First-principles data

With PET-OMAD-S (machine-learned potential), we obtain for cubic InN a transverse acoustic velocity vT in polycrystalline form of 2.740 km/s and a ΘD (elastic) of 366.3 K. In experiments on InN (P63mc), the Debye temperature is 660 K (298 K). Calculations on AgK2F4 (C2/m, #12) with optB88-vdW yield a mean density of states in a window of roughly ±0.2 eV centred on EF of 0.583 states/eV per atom. With PET-MAD-S 1.6 (machine-learned potential), we obtain for ordered GaAs0.5Sb0.5 (P-4m2, #115) a cell volume per atom of 21.2 Å^3/atom. With PBE, we obtain for a sheet of PtS2 (on the lattice of PtSe2) an EA of 4.83 eV.